Simulation summary

- interstitial Be in amorphous Ru₃₇Ta₃₇N₂₆, relaxed from the largest voids, mean over sites: RPBE on r2SCAN geometries (remark: the same calculation in r2SCAN missed its lab check; a learned potential made the glass; single hops understate the barrier to diffusion) lowest single-hop migration barrier 1.09 eV, saddle-point solution energy of the lowest-barrier hop vs. bulk Be 0.84 eV
- interstitial K in amorphous Ti₄₂Si₈N₅₀, relaxed from the largest voids, mean over sites: PBEsol on r2SCAN geometries (remark: the same calculation in r2SCAN missed its lab check; a learned potential made the glass; other atoms move most in some hops; single hops understate the barrier to diffusion) lowest single-hop migration barrier 2.63 eV, saddle-point solution energy of the lowest-barrier hop vs. bulk K 3.21 eV
- an extra La atom in amorphous Ti38B25N37, relaxed from the largest voids, mean over sites: r²SCAN (remark: this method missed its lab check; a learned potential made the glass; other atoms move most in some hops; single hops understate the barrier to diffusion) lowest single-hop migration barrier 2.15 eV, saddle-point solution energy of the lowest-barrier hop vs. bulk La 2.02 eV
- interstitial Ta in amorphous Ni₅₀Zr₅₀, relaxed from the largest voids, mean over sites: RPBE on r2SCAN geometries (remark: the same calculation in r2SCAN missed its lab check; a learned potential made the glass; single hops understate the barrier to diffusion) lowest single-hop migration barrier 1.22 eV
- interstitial Pt in amorphous Mo₂C, relaxed from the largest voids, mean over sites: r²SCAN (remark: this method missed its lab check; a learned potential made the glass; other atoms move most in some hops; single hops understate the barrier to diffusion) lowest single-hop migration barrier 1.92 eV, saddle-point solution energy of the lowest-barrier hop vs. bulk Pt 2.68 eV
- interstitial Nb in amorphous MoN, relaxed from the largest voids, mean over sites: RPBE on r2SCAN geometries (remark: the same calculation in r2SCAN missed its lab check; a learned potential made the glass; single hops understate the barrier to diffusion) lowest single-hop migration barrier 1.30 eV, saddle-point solution energy of the lowest-barrier hop vs. bulk Nb 0.83 eV
- an extra La atom in amorphous TaB2, relaxed from the largest voids, mean over sites: RPBE on r2SCAN geometries (remark: the same calculation in r2SCAN missed its lab check; a learned potential made the glass; other atoms move most in some hops; single hops understate the barrier to diffusion) lowest single-hop migration barrier 3.96 eV, saddle-point solution energy of the lowest-barrier hop vs. bulk La 6.96 eV
- interstitial Na in amorphous W₃₉Si₂₃N₃₈, relaxed from the largest voids, mean over sites: r²SCAN (remark: this method missed its lab check; a learned potential made the glass; the glass settled further at some sites; single hops understate the barrier to diffusion) lowest single-hop migration barrier 2.38 eV, saddle-point solution energy of the lowest-barrier hop vs. bulk Na 1.99 eV
- interstitial Au in amorphous Pd₈₀Si₂₀, relaxed from the largest voids, mean over sites: PBEsol on r2SCAN geometries (remark: the same calculation in r2SCAN missed its lab check; a learned potential made the glass; other atoms move most in some hops; single hops understate the barrier to diffusion) lowest single-hop migration barrier 0.84 eV
- interstitial Bi in amorphous Ta₂N, relaxed from the largest voids, mean over sites: r²SCAN (remark: this method missed its lab check; a learned potential made the glass; single hops understate the barrier to diffusion) lowest single-hop migration barrier 2.70 eV